First-principles data

Sr$_2$AgAuPd$_2$Si$_4$ (C222, orthorhombic) by DFT-PBEsol → formation energy per atom -0.6 eV atom⁻¹